Relaxed structures from a DFT study of these cases:
- an O vacancy with added Cl near the interface of Al2O3 on cation-terminated In0.5Ga0.5As(001)
- an O vacancy near the interface of Al2O3 on cation-terminated In0.5Ga0.5As(001)

They can include metastable forms and reference structures, such as a clean host or a free molecule. Learned potentials proposed many of the starting structures, and made any amorphous part.

A periodic cell (Al58As48ClGa28H2In28O97, net moment 1 μB), relaxed in r2SCAN:
262
Lattice="11.849 0 0 0 11.7451 0 0.4268 0.5867 31.418" pbc="T T T"
In 6.542 5.623 0.036
In 0.48 0.094 0.111
Ga 9.082 3.108 0.083
O 7.904 10.621 0.131
Ga 2.677 3.294 0.236
In 11.444 6.608 0.307
In 6.146 0.072 0.449
Ga 2.93 9.174 0.896
Ga 8.988 9.285 0.853
As 4.401 4.73 1.509
As 10.269 4.688 1.645
As 7.665 1.808 1.666
As 7.561 7.469 1.747
As 1.716 1.669 1.838
As 1.575 7.463 1.846
As 10.567 10.772 1.905
As 4.461 10.633 2.017
In 0.079 3.224 3.122
In 5.953 3.275 3.084
Ga 9.051 0.372 3.239
Ga 3.142 6.077 3.196
Ga 8.919 6.069 3.238
In 6.041 8.967 3.295
In 0.117 9.114 3.335
Ga 3.05 0.351 3.406
As 1.732 4.629 4.633
As 7.682 10.539 4.632
As 4.508 1.798 4.722
As 10.355 1.841 4.716
As 7.565 4.63 4.69
As 4.381 7.586 4.731
As 10.34 7.558 4.671
As 1.732 10.547 4.795
In 6.089 0.251 6.142
In 0.15 6.127 6.121
Ga 9.016 9.069 6.129
In 0.092 0.315 6.169
Ga 3.09 3.217 6.16
Ga 8.976 3.236 6.184
In 6.033 6.141 6.175
Ga 3.079 9.081 6.229
As 7.655 1.734 7.636
As 1.73 1.755 7.627
As 4.444 4.668 7.634
As 10.384 4.686 7.616
As 1.709 7.596 7.641
As 7.653 7.625 7.612
As 10.368 10.536 7.604
As 4.475 10.555 7.634
Ga 3.095 0.28 9.087
Ga 9.026 0.258 9.083
In 0.123 3.211 9.104
In 6.064 3.217 9.101
Ga 3.096 6.136 9.085
Ga 9.04 6.167 9.078
In 6.066 9.084 9.102
In 11.959 9.08 9.095
As 1.721 4.705 10.55
As 7.682 4.703 10.543
As 4.493 7.567 10.541
As 1.719 10.551 10.541
As 4.474 1.739 10.55
As 10.402 1.701 10.555
As 10.388 7.607 10.587
As 7.661 10.556 10.555
Ga 3.106 9.048 11.938
In 6.099 0.304 12.036
Ga 3.105 3.235 11.969
Ga 9.051 3.214 11.985
Ga 9.005 9.084 12.024
In 11.979 0.239 12.074
In 0.164 6.159 12.078
In 6.127 6.169 12.069
As 1.775 1.771 13.43
As 4.474 10.49 13.376
As 7.691 1.802 13.486
As 10.42 4.632 13.484
As 4.504 4.657 13.457
As 1.792 7.658 13.506
As 10.335 10.514 13.518
As 7.694 7.653 13.571
Ga 3.145 11.978 14.784
Ga 3.189 6.154 14.908
Ga 9.002 0.305 14.968
In 6 3.147 14.992
In 12.043 3.189 14.97
Ga 9.121 6.134 14.972
In 11.908 8.998 14.979
In 6.081 9.205 14.985
As 1.61 10.727 16.233
As 4.569 1.435 16.379
As 10.494 1.651 16.418
As 1.921 4.628 16.351
As 7.67 4.641 16.36
As 10.475 7.487 16.53
As 4.503 7.68 16.468
As 7.44 10.863 16.487
Ga 2.756 9.064 17.545
Ga 3.097 2.859 17.614
Ga 9.11 3.154 17.746
In 6.431 6.451 17.735
Ga 9.134 9.603 17.705
In 0.455 6.061 17.926
In 0.421 0.506 18.082
O 1.461 7.884 18.237
In 6.095 0.555 18.527
O 1.588 2.23 18.609
O 8.098 1.912 18.695
H 9.964 4.08 18.678
Cl 8.303 7.631 18.845
O 4.356 3.327 18.909
O 2.563 10.012 19.172
O 8.444 10.556 19.433
O 4.029 0.773 19.571
O 3.414 5.898 19.607
O 0.685 4.818 19.72
Al 1.091 8.721 19.734
Al 4.729 4.812 19.769
O 6.073 5.995 19.78
O 5.539 10.39 19.838
O 11.315 9.469 19.91
Al 1.173 3.148 20.046
O 11.52 11.928 20.01
Al 3.808 10.853 20.132
Al 10.082 10.816 20.196
Al 8.252 1.762 20.426
Al 4.355 2.251 20.548
O 6.498 1.451 20.626
O 11.863 7.26 20.586
Al 7.101 10.09 20.616
O 11.504 2.665 20.835
Al 3.115 6.815 20.994
O 2.309 8.335 21.01
O 2.682 3.143 21.105
O 5.31 3.782 21.107
O 9.452 0.671 21.216
Al 0.411 5.716 21.196
O 8.596 3.325 21.331
Al 6.206 6.866 21.35
O 7.093 8.434 21.414
Al 10.906 8.521 21.453
O 9.509 9.769 21.603
Al 11.403 0.99 21.683
O 3.103 10.699 21.846
Al 10.327 3.435 21.931
Al 6.888 3.84 21.924
O 2.047 5.745 22.034
O 4.55 6.944 22.009
O 7.236 11.191 22.037
O 4.389 1.23 22.124
O 10.941 5.069 22.213
Al 6.108 0.84 22.387
O 1.265 1.066 22.358
O 6.96 5.578 22.362
O 9.826 7.494 22.509
Al 2.145 9.292 22.511
Al 2.799 4.162 22.56
O 0.322 9.137 22.578
Al 8.425 8.617 22.674
Al 2.905 0.492 22.766
Al 9.02 11.346 22.826
O 10.909 11.507 23.048
O 6.696 2.523 23.057
O 10.943 2.368 23.224
Al 10.241 6.127 23.528
O 4.139 4.737 23.551
O 1.449 3.794 23.672
Al 3.79 6.586 23.747
O 2.883 8.134 23.68
Al 1.013 2.072 23.83
O 8.811 1.059 23.903
O 8.672 9.928 23.898
Al 11.821 10.287 23.899
O 7.573 7.704 23.984
Al 7.229 6.014 24.083
O 8.93 5.197 24.241
O 1.779 10.35 24.168
O 2.777 1.381 24.322
O 6.138 12.182 24.295
Al 7.31 1.73 24.482
O 11.719 6.423 24.483
O 5.246 6.746 24.743
Al 1.101 5.161 24.803
Al 10.252 1.635 24.877
O 12.041 1.408 25.219
Al 4.956 4.704 25.204
O 6.737 4.705 25.157
O 2.646 5.869 25.226
Al 8.172 8.919 25.246
Al 2.399 8.994 25.154
O 11.039 9.572 25.306
O 6.336 9.537 25.437
O 9.482 7.564 25.624
Al 8.504 4.11 25.689
O 10.213 3.335 25.783
Al 11.393 7.801 25.786
Al 6.048 11.236 25.798
Al 3.676 1.482 25.858
O 7.812 2.472 25.95
O 4.566 3.066 25.922
Al 5.393 8.133 25.903
O 0.993 4.308 26.35
O 1.254 8.289 26.269
O 3.732 8.71 26.26
O 9.723 12.22 26.266
O 4.544 11.809 26.48
Al 0.717 1.031 26.834
O 8.582 9.68 26.813
Al 10.265 10.502 26.752
O 4.507 5.366 26.913
Al 2.608 5.074 27.039
O 2.371 1.483 27.095
Al 11.373 3.641 27.117
O 11.136 6.534 27.095
Al 9.372 6.618 27.104
O 6.56 7.441 27.091
O 12.08 11.168 27.111
O 8.659 5.028 27.23
O 6.919 12.03 27.174
Al 8.426 1.264 27.338
Al 2.605 8.063 27.645
Al 4.84 3.658 27.711
O 11.523 2.035 27.873
O 1.916 6.416 28.005
Al 7.618 8.796 28.119
O 3.091 3.78 28.207
Al 5.573 6.323 28.156
O 10.833 9.405 28.233
Al 5.424 12.091 28.34
O 4.904 2.072 28.411
O 8.649 2.651 28.474
O 6.219 4.612 28.489
Al 12.108 6.165 28.489
O 8.858 7.421 28.524
O 4.155 7.531 28.473
O 6.058 9.679 28.492
Al 12.226 10.365 28.645
Al 3.073 1.925 28.738
Al 7.953 4.21 28.718
O 11.716 4.458 28.716
O 1.974 9.497 28.723
O 9.248 12.036 28.806
O 3.718 11.878 29.121
Al 10.626 1.302 29.256
Al 10.002 8.444 29.498
Al 5.19 8.543 29.48
O 8.451 9.479 29.577
O 11.441 7.157 29.713
O 6.209 7.108 29.757
Al 3.039 10.464 29.788
Al 8.087 11.149 29.793
O 11.771 11.703 29.763
O 6.53 12.022 29.818
O 1.705 2.085 29.898
Al 0.628 3.493 30.032
O 8.315 4.728 30.424
O 10.876 2.62 30.555
O 4.187 9.375 30.621
H 4.126 3.225 30.669
O 1.496 4.611 31.057
O 10.49 8.815 31.201
O 2.165 10.783 31.274

A periodic cell (Al58As48ClGa28H2In28O97, charge +1), relaxed in r2SCAN:
262
Lattice="11.849 0 0 0 11.7451 0 0.4268 0.5867 31.418" pbc="T T T"
In 6.557 5.628 0.03
In 0.485 0.094 0.095
Ga 9.107 3.119 0.091
O 7.938 10.621 0.123
Ga 2.687 3.309 0.239
In 11.457 6.604 0.297
In 6.172 0.065 0.442
Ga 2.942 9.173 0.886
Ga 9.013 9.284 0.856
As 4.409 4.747 1.509
As 7.673 1.814 1.661
As 10.278 4.702 1.656
As 7.568 7.479 1.744
As 1.714 1.676 1.83
As 1.578 7.471 1.845
As 10.579 10.783 1.906
As 4.466 10.643 2.005
In 0.084 3.231 3.123
In 5.955 3.283 3.075
Ga 9.054 0.382 3.234
Ga 3.145 6.09 3.194
Ga 8.92 6.084 3.24
In 6.041 8.977 3.287
In 0.123 9.123 3.332
Ga 3.051 0.365 3.395
As 1.728 4.648 4.634
As 7.677 10.555 4.629
As 4.502 1.817 4.718
As 10.347 1.856 4.717
As 7.556 4.644 4.688
As 4.375 7.607 4.732
As 10.333 7.583 4.675
As 1.73 10.566 4.792
In 6.082 0.269 6.13
In 0.142 6.149 6.113
Ga 9.005 9.093 6.132
In 0.085 0.331 6.16
Ga 3.082 3.238 6.157
Ga 8.963 3.253 6.18
In 6.022 6.155 6.168
Ga 3.073 9.103 6.225
As 1.714 1.779 7.625
As 7.634 1.756 7.64
As 4.426 4.697 7.641
As 10.368 4.714 7.608
As 1.693 7.627 7.641
As 7.635 7.644 7.611
As 4.462 10.586 7.632
As 10.35 10.573 7.613
Ga 3.078 0.308 9.078
Ga 9.008 0.298 9.092
In 6.036 3.235 9.1
In 11.955 3.244 9.087
Ga 3.072 6.169 9.083
Ga 9.02 6.186 9.068
In 6.045 9.108 9.088
In 11.935 9.108 9.09
As 7.66 4.721 10.543
As 4.46 7.611 10.544
As 1.689 10.594 10.537
As 4.43 1.776 10.566
As 10.372 1.772 10.569
As 1.689 4.739 10.552
As 10.369 7.622 10.581
As 7.644 10.572 10.551
Ga 3.054 9.081 11.93
In 6.075 0.328 12.002
Ga 3.055 3.278 11.98
Ga 9.025 3.273 12.023
In 6.091 6.187 12.036
Ga 8.986 9.093 12.01
In 11.967 0.314 12.051
In 11.975 6.177 12.084
As 4.412 10.551 13.35
As 7.669 1.807 13.478
As 1.682 1.878 13.481
As 4.466 4.702 13.458
As 1.74 7.69 13.514
As 10.343 10.544 13.465
As 10.358 4.734 13.571
As 7.673 7.638 13.554
Ga 3.101 0.327 14.737
In 6.01 3.209 14.945
Ga 3.125 6.177 14.899
In 6.009 9.169 14.858
Ga 8.991 12.019 14.904
In 11.86 9.044 14.974
In 11.907 3.253 15.075
Ga 9.099 6.256 15.11
As 1.614 10.774 16.183
As 4.553 1.505 16.311
As 7.677 4.568 16.439
As 1.857 4.699 16.411
As 4.497 7.675 16.43
As 7.444 10.734 16.36
As 10.355 1.626 16.482
As 10.566 7.577 16.679
Ga 2.881 9.195 17.461
Ga 3.105 2.902 17.602
Ga 8.955 9.288 17.559
In 6.303 6.308 17.737
In 0.4 0.546 17.985
Ga 8.878 2.913 17.95
O 1.484 8.171 18.23
In 6.098 0.427 18.26
In 1.104 6.138 18.43
O 1.647 2.139 18.575
O 7.854 1.58 18.878
O 4.298 3.435 18.949
Cl 8.198 7.468 18.864
H 9.646 3.752 19.005
O 8.773 10.385 19.125
O 2.8 10.154 19.151
O 4.313 0.796 19.565
O 3.156 6.065 19.566
Al 1.324 9.149 19.672
O 0.758 4.587 19.815
Al 4.46 4.92 19.84
O 5.873 5.984 19.789
O 5.798 10.422 19.771
O 11.704 11.767 19.953
Al 1.191 2.925 20.08
O 11.411 9.344 20.08
Al 10.195 10.737 20.184
Al 4.068 10.9 20.182
Al 7.401 10.081 20.543
Al 4.398 2.302 20.561
O 12 6.939 20.574
Al 8.079 1.576 20.666
O 11.499 2.528 20.834
O 6.329 2.199 20.903
O 2.274 8.442 20.997
O 9.602 0.617 21.123
O 2.63 2.942 21.113
Al 3 6.886 21.088
Al 0.488 5.435 21.316
O 4.78 4.038 21.373
Al 6.148 6.855 21.361
Al 11.204 8.218 21.448
O 7.047 8.434 21.397
O 8.58 3.164 21.482
O 9.13 9.878 21.454
Al 11.458 0.887 21.656
O 7.3 11.715 21.691
Al 6.714 3.737 21.909
O 3.244 10.675 21.853
Al 10.303 3.298 21.951
O 4.493 6.928 21.999
O 4.354 1.232 22.143
O 2.137 5.655 22.077
O 10.925 4.939 22.258
O 6.901 5.519 22.323
O 1.281 0.943 22.392
O 9.897 7.505 22.437
Al 6.042 1.058 22.519
Al 3.078 4.065 22.485
Al 8.438 8.587 22.606
Al 2.218 9.314 22.553
O 0.391 9.01 22.652
Al 2.923 0.434 22.813
Al 9.056 11.375 22.766
O 10.92 11.355 22.935
O 11.016 2.281 23.234
O 6.578 2.66 23.314
Al 10.243 6.09 23.509
O 1.581 3.747 23.612
O 4.182 4.723 23.722
O 2.927 8.121 23.676
Al 1.054 2.054 23.813
Al 3.808 6.543 23.838
O 8.602 9.958 23.804
O 8.853 1.086 23.859
O 7.653 7.668 23.922
Al 11.85 10.235 23.893
Al 7.206 5.995 24.057
O 1.827 10.35 24.139
O 8.925 5.193 24.219
O 2.819 1.341 24.346
O 6.226 12.137 24.271
O 11.745 6.38 24.433
Al 7.37 1.719 24.548
Al 1.168 5.116 24.736
O 5.322 6.801 24.712
Al 10.299 1.647 24.891
O 12.085 1.369 25.211
O 6.797 4.74 25.234
O 2.629 5.935 25.245
Al 8.204 8.914 25.192
Al 2.432 8.977 25.153
Al 5.049 4.588 25.263
O 11.039 9.559 25.285
O 6.375 9.519 25.408
O 9.518 7.549 25.588
Al 8.544 4.125 25.684
O 10.261 3.344 25.751
Al 11.425 7.769 25.751
Al 6.089 11.208 25.799
Al 3.699 1.443 25.887
Al 5.422 8.134 25.906
O 7.88 2.477 25.994
O 4.65 2.983 25.977
O 1.266 8.298 26.25
O 9.741 12.213 26.24
O 1.042 4.278 26.302
O 3.757 8.709 26.259
O 4.577 11.769 26.47
Al 10.285 10.493 26.75
Al 0.739 1.014 26.838
O 8.603 9.669 26.771
O 4.535 5.331 26.897
Al 2.627 5.07 27.026
O 2.395 1.453 27.113
Al 11.421 3.643 27.09
O 11.168 6.523 27.069
Al 9.404 6.614 27.083
O 6.586 7.436 27.09
O 12.092 11.151 27.103
O 8.726 5.009 27.241
O 6.947 12.034 27.158
Al 8.463 1.252 27.35
Al 2.621 8.055 27.64
Al 4.865 3.627 27.754
O 11.539 2.035 27.852
O 1.934 6.412 27.996
Al 5.606 6.306 28.144
Al 7.634 8.789 28.089
O 3.112 3.767 28.201
O 10.839 9.405 28.234
Al 5.445 12.054 28.347
O 4.925 2.042 28.457
O 8.733 2.629 28.511
O 6.261 4.591 28.482
Al 12.126 6.165 28.478
O 8.88 7.421 28.495
O 4.178 7.512 28.453
O 6.059 9.68 28.454
Al 8.006 4.195 28.722
O 11.763 4.452 28.688
O 1.975 9.482 28.718
Al 12.228 10.368 28.65
Al 3.092 1.903 28.754
O 9.273 12.007 28.78
O 3.733 11.848 29.113
Al 10.61 1.34 29.24
Al 10.009 8.435 29.489
Al 5.206 8.537 29.459
O 8.448 9.463 29.561
O 6.23 7.103 29.743
O 11.442 7.143 29.703
O 11.771 11.725 29.748
Al 3.044 10.441 29.781
Al 8.118 11.136 29.791
O 6.559 11.998 29.812
O 1.726 2.085 29.904
Al 0.653 3.498 30.025
O 8.341 4.731 30.426
O 10.898 2.638 30.554
O 4.198 9.356 30.609
H 4.142 3.244 30.675
O 1.508 4.624 31.052
O 10.5 8.813 31.191
O 2.168 10.773 31.264

A periodic cell (Al58As48ClGa28H2In28O97, charge +1), relaxed in r2SCAN:
262
Lattice="11.849 0 0 0 11.7451 0 0.4268 0.5867 31.418" pbc="T T T"
In 6.55 5.647 0.023
In 0.51 0.088 0.114
Ga 9.094 3.126 0.087
O 7.921 10.597 0.137
Ga 2.688 3.327 0.247
In 11.449 6.603 0.294
In 6.165 0.056 0.46
Ga 2.953 9.155 0.885
Ga 9.012 9.276 0.87
As 4.407 4.762 1.504
As 7.667 1.817 1.655
As 10.268 4.704 1.652
As 1.719 1.688 1.834
As 1.573 7.465 1.84
As 7.559 7.481 1.75
As 10.578 10.785 1.902
As 4.455 10.639 2.012
In 0.075 3.236 3.12
In 5.95 3.289 3.068
Ga 9.05 0.387 3.228
Ga 3.136 6.092 3.196
Ga 8.913 6.085 3.24
In 6.036 8.981 3.294
In 0.123 9.124 3.327
Ga 3.045 0.367 3.399
As 1.718 4.652 4.631
As 7.671 10.565 4.623
As 4.496 1.825 4.711
As 10.338 1.865 4.71
As 7.546 4.65 4.683
As 4.364 7.612 4.728
As 10.326 7.589 4.666
As 1.719 10.572 4.789
In 6.073 0.278 6.125
In 0.133 6.156 6.108
Ga 9.001 9.102 6.121
In 11.92 0.338 6.154
Ga 3.072 3.242 6.15
Ga 8.953 3.262 6.174
In 6.013 6.164 6.163
Ga 3.063 9.111 6.222
As 1.701 1.785 7.615
As 7.622 1.769 7.629
As 4.414 4.704 7.627
As 10.355 4.725 7.601
As 1.679 7.637 7.632
As 7.625 7.661 7.598
As 4.45 10.597 7.623
As 10.337 10.583 7.603
Ga 3.063 0.316 9.072
Ga 8.989 0.307 9.078
In 6.025 3.248 9.089
In 11.941 3.248 9.077
Ga 3.06 6.177 9.067
Ga 9.009 6.208 9.056
In 6.039 9.125 9.08
In 11.93 9.127 9.081
As 4.417 1.788 10.548
As 1.679 4.746 10.531
As 7.644 4.745 10.523
As 4.451 7.619 10.52
As 1.682 10.603 10.539
As 7.617 10.604 10.547
As 10.357 1.771 10.55
As 10.348 7.657 10.565
Ga 3.062 9.087 11.92
In 11.941 0.315 12.049
In 6.042 0.351 12.012
Ga 3.043 3.283 11.963
Ga 9.007 3.283 11.98
In 6.078 6.211 12.025
In 11.963 6.201 12.04
Ga 8.968 9.134 11.999
As 4.453 4.715 13.437
As 4.4 10.555 13.364
As 1.672 1.883 13.458
As 7.63 1.864 13.462
As 10.344 4.743 13.493
As 1.745 7.682 13.48
As 7.637 7.693 13.531
As 10.309 10.571 13.48
Ga 3.035 0.297 14.74
Ga 8.958 0.365 14.895
Ga 3.13 6.184 14.892
In 11.871 9.03 14.928
In 6.02 9.231 14.913
In 5.975 3.248 14.966
In 11.92 3.312 15.011
Ga 9.08 6.268 14.995
As 1.512 10.799 16.205
As 4.517 1.491 16.282
As 10.351 1.747 16.399
As 1.892 4.659 16.391
As 7.636 4.701 16.409
As 4.466 7.71 16.426
As 7.522 10.766 16.399
As 10.585 7.45 16.557
Ga 9.316 9.394 17.298
Ga 2.805 9.206 17.425
Ga 3.029 2.793 17.632
Ga 8.875 3.048 17.817
In 6.354 6.487 17.765
In 11.939 0.432 18.029
In 6.067 0.475 18.226
O 1.47 8.124 18.242
In 1.16 6.074 18.408
O 10.051 10.678 18.377
O 1.564 2.038 18.573
O 7.812 1.731 18.761
Cl 7.973 8.073 18.811
O 4.262 3.371 18.947
H 9.619 3.791 18.966
O 2.74 10.148 19.137
O 4.293 0.787 19.558
O 3.171 6.003 19.562
Al 1.346 9.101 19.687
O 0.747 4.527 19.788
Al 4.495 4.869 19.797
O 5.901 5.966 19.782
O 5.67 10.368 19.842
Al 1.154 2.854 20.069
Al 10.276 10.693 20.115
O 11.724 11.816 20.111
O 11.504 9.332 20.232
Al 3.978 10.904 20.172
Al 8.145 1.797 20.502
Al 4.359 2.266 20.576
O 12.068 6.88 20.57
O 11.457 2.546 20.887
Al 7.012 10.016 20.901
O 6.405 2.048 20.96
O 2.306 8.404 21.011
O 9.393 0.634 21.09
O 2.61 2.921 21.119
Al 2.956 6.812 21.082
O 8.882 9.849 21.07
O 4.851 3.964 21.328
Al 0.473 5.354 21.297
Al 6.08 6.751 21.403
O 8.574 3.28 21.454
Al 11.318 8.135 21.494
O 6.899 8.33 21.536
Al 11.431 0.897 21.709
O 3.197 10.677 21.844
Al 6.696 3.698 21.938
Al 10.281 3.322 22.007
O 4.432 6.825 22.013
O 7.081 11.422 22.015
O 2.105 5.586 22.077
O 4.32 1.226 22.17
O 10.926 4.946 22.3
O 6.871 5.471 22.365
O 9.922 7.49 22.384
O 1.249 0.939 22.464
Al 3.034 4.022 22.511
Al 8.447 8.506 22.518
Al 6.008 1.013 22.581
Al 2.238 9.289 22.558
O 0.434 8.922 22.743
Al 8.927 11.401 22.701
O 10.838 11.278 22.818
Al 2.893 12.147 22.859
O 10.952 2.241 23.26
O 6.562 2.643 23.343
O 1.56 3.718 23.644
Al 10.231 6.114 23.553
O 4.177 4.674 23.718
O 2.973 8.132 23.691
O 8.694 9.873 23.655
Al 3.813 6.521 23.844
O 8.799 1.036 23.896
Al 1.057 2.032 23.874
O 7.719 7.627 23.913
Al 11.83 10.241 23.853
Al 7.186 5.984 24.081
O 1.839 10.378 24.117
O 8.923 5.173 24.228
O 2.816 1.319 24.395
O 11.762 6.386 24.435
O 6.131 12.189 24.39
Al 7.332 1.714 24.599
Al 1.162 5.112 24.743
O 5.355 6.804 24.668
Al 10.258 1.635 24.926
Al 8.263 8.912 25.118
Al 2.459 9.01 25.146
O 12.054 1.343 25.234
O 2.634 5.925 25.228
Al 5.054 4.517 25.256
O 6.794 4.719 25.252
O 11.056 9.586 25.277
O 6.418 9.527 25.359
O 9.578 7.537 25.537
Al 8.55 4.122 25.699
Al 11.467 7.784 25.738
O 10.269 3.343 25.767
Al 3.717 1.403 25.926
Al 5.455 8.143 25.861
Al 6.091 11.189 25.865
O 7.901 2.475 26.015
O 4.67 2.939 26
O 1.297 8.32 26.239
O 3.791 8.718 26.243
O 1.046 4.278 26.311
O 9.736 12.211 26.279
O 4.575 11.731 26.559
O 8.628 9.658 26.713
Al 10.306 10.494 26.746
Al 0.743 1.014 26.859
O 4.539 5.314 26.868
Al 2.636 5.069 27.025
O 2.398 1.452 27.137
Al 11.426 3.643 27.107
O 11.198 6.545 27.064
Al 9.435 6.624 27.055
O 6.596 7.436 27.056
O 12.108 11.149 27.113
O 8.741 5.029 27.238
O 6.957 12.036 27.2
Al 8.464 1.264 27.393
Al 2.645 8.06 27.627
Al 4.871 3.627 27.767
O 11.543 2.035 27.87
O 1.947 6.419 27.982
Al 7.644 8.797 28.048
Al 5.614 6.313 28.116
O 3.118 3.773 28.207
O 10.845 9.415 28.23
O 4.192 7.507 28.438
O 6.062 9.678 28.411
Al 5.436 12.058 28.377
O 4.927 2.05 28.486
O 8.706 2.656 28.523
O 6.261 4.607 28.475
Al 12.142 6.176 28.479
O 8.894 7.438 28.456
Al 8.006 4.225 28.724
O 11.767 4.465 28.696
O 1.994 9.48 28.712
Al 0.395 10.361 28.656
Al 3.093 1.913 28.781
O 9.277 12.038 28.829
O 3.725 11.867 29.158
Al 10.646 1.326 29.272
Al 5.221 8.541 29.437
Al 10.007 8.443 29.478
O 8.448 9.476 29.523
O 6.251 7.114 29.718
O 11.452 7.158 29.696
Al 3.049 10.439 29.79
Al 8.115 11.138 29.805
O 11.798 11.715 29.759
O 6.546 11.979 29.835
O 1.719 2.099 29.919
Al 0.649 3.512 30.042
O 8.34 4.759 30.426
O 10.899 2.646 30.562
O 4.216 9.354 30.599
H 4.13 3.253 30.675
O 1.508 4.644 31.058
O 10.481 8.807 31.185
O 2.167 10.749 31.272
